Task: estimate the r²SCAN result for H on O's site in HfO2 in P42/nmc.
Answer: minimum H–O interatomic distance in charge state +3 0.98 Å and off-centre displacement of the H atom at charge +3 2.01 Å

Q: What does r²SCAN give for the point defect H(i) in bixbyite scandium oxide?
A: The minimum H–O interatomic distance in charge state +1 is 1.01 Å.

Q: What does HSE06 give for the point defect H(i) in B-tantalum pentoxide in C2/c, No. 15?
A: The minimum H–O interatomic distance in charge state +1 is 0.98 Å, the minimum H–O interatomic distance in charge state 0 is 0.98 Å and the minimum H–Ta interatomic distance in charge state -1 is 1.85 Å.

Task: estimate the r²SCAN result for the point defect H(i) in anatase titanium dioxide.
Answer: minimum H–O interatomic distance in charge state +1 0.98 Å